Sc2MoO6 (I-42m), on the lattice of Lu2MoO6 by PBEsol => theoretical direct band gap 3.116 eV